1. Ba3PtPd8 (R-3m), on the lattice of Ca3PtPd8: PBEsol compression modulus 171 GPa
2. FeCuNi5 (Imm2): EAM (force field) compression modulus 157 GPa